Simulation summary

With r2SCAN, we obtain for tantalum disilicide (P6222) (C40-type, [10-10] tensile loading, transverse and shear stresses relaxed) an ε_trans along [-12-10] at ε_axial = +15% of -2.4 % and an ε_trans along [-12-10] at ε_axial = +17.5% of -2.5 %.